DFT results

MoPd₂ (R3̄m), (0001) slab, film 13.5 angstroms in thickness by LDA (VWN) (remark: doubtful: it includes the strain energy of another functional's geometry) -> surface formation energy 1.52 J/m²
TiNbZn₆ (P4/mmm) by BEEF-vdW -> D(E) averaged from about 0.4 eV below to about 0.4 eV above E_F 0.566 states/eV per atom
Mg2ZrO4 (Fd-3m), neutral Mg-on-Zr antisite, 28-atom cell, from the pure elements by hybrid DFT (HSE06) (remark: doubtful: it includes the strain energy of another functional's geometry) -> defect formation enthalpy ΔH_f 8.44 eV
Ta2Mo (I4/mmm), (110) surface, 11.3 Å film by DFT (r2SCAN) -> surface formation energy 2.71 J/m²
Ba₄CaZn (P4/mmm) by hybrid DFT (HSE06) -> D(E) averaged from about 0.4 eV below to about 0.4 eV above E_F 1.137 states/eV per atom
Ag₂HgGeS₃Se (Cm) by DFT (r2SCAN) -> E_f -0.29 eV/atom
Ti6MoCo5 (Cmmm), (010) surface, 18.8 Å film by HISS -> work function Φ 4.48 eV
MgMoF₆ (P3̄1c), substitutional vanadium impurity at the Mo site, 1 in every 6 substituted by DFT (r2SCAN) (remark: doubtful: the run may have ended in a false, metastable or unconverged electronic or spin state) -> average distance from the dopant site to its 6 nearest neighbors 1.882 angstrom
SnGe₄S₂Te₃ (R3m), (112̄0) slab, film 6.1 angstroms in thickness by DFT (LDA) -> electron affinity χ 4.36 eV
Cu2ZnBr4 (I-42m) by EV93 -> hole effective mass (harmonic mean over directions) 1.488 m0
MgHgS2 (Pmn21) by PET-OMAD-S (machine-learned potential) -> volume 23.8 Å³/atom
BaCa₂Zn₂Ga₂ (R3̄m), (112̄0) slab, film 11.4 angstroms in thickness by DFT (r2SCAN) -> surface formation energy 0.84 J/m²
TaNbNi (Fddd) by DFT-PBEsol -> bulk modulus K 220 GPa
In₄AlP₂Sb₃ (Cm) by hybrid DFT (HSE06) -> volume 29.7 Å³/atom
Sb₂Se₂Te (R3m), substitutional Fe impurity at the Sb site (next to 3 Se and 3 Te), 1 in every 14 substituted by DFT (LDA) (remark: doubtful: the moment doesn't fit the electron count, so bands are partly filled on this k-mesh) -> total spin magnetic moment of the cell 4.866 Bohr magnetons, largest atomic spin magnetic moment 3.271 Bohr magnetons
ordered W₀.₅Mo₁.₅N (P4̄m2), neutral Mo vacancy defect (site 3 of 3), 24-atom simulation cell by r2SCAN+SOC -> D(E) averaged from about 0.4 eV below to about 0.4 eV above E_F 0.528 states/eV per atom
SrAg₉Zn₃ (C2/m), neutral O in an interstitial position, 26-atom simulation cell by vdW-DF3-opt2 -> D(E) averaged from about 0.4 eV below to about 0.4 eV above E_F 0.311 states/eV per atom
Pt₅Sn (C2/m), neutral Pt vacancy defect (site 3 of 3), 36-atom simulation cell by DFT-PBEsol -> D(E) averaged from about 0.4 eV below to about 0.4 eV above E_F 0.781 states/eV per atom
Np₂Ni₂In (P4/mbm), (100) slab, film 3.5 angstroms in thickness by vdW-DF2 (remark: not the ground state) -> D(E) averaged from about 0.2 eV below to about 0.2 eV above E_F 1.061 states/eV per atom, spin polarisation of the electronic states near the Fermi level 50.02 %, largest atomic spin magnetic moment 3.950 Bohr magnetons
Ti₂PS₂ (R3̄m), free-standing 2D crystal, N = 2 layers by vdW-DF3-opt2 -> D(E) averaged from about 0.2 eV below to about 0.2 eV above E_F 0.465 states/eV per atom
GaBN2 (P3m1), (11-20) surface, 7.2 Å film by hybrid DFT (HSE06) -> nearest-neighbor distance averaged over all atoms 1.599 angstrom, film thickness measured between the outermost atomic centers 6.040 angstrom, minimum interatomic distance 1.431 angstrom
NaGaTe₂ (I4̄2d), substitutional Ge impurity at the Ga site, 1 in every 8 substituted by mBJ -> total spin magnetic moment of the cell 1 Bohr magnetons, largest atomic spin magnetic moment 0.145 Bohr magnetons
ZrTi₄VN₆ (P1), neutral vanadium-on-Ti antisite (site 4 of 4), 36-atom supercell, referenced to the pure elements by PET-OMat-S (machine-learned potential) -> defect formation enthalpy ΔH_f 1.38 eV
Sc₃ZnAl₃Ge₂ (P31m), substitutional Sn impurity at the Ge site, 1 in every 6 substituted by DFT (LDA) (remark: doubtful: it includes the strain energy of another functional's geometry) -> ΔE_sub 0.79 eV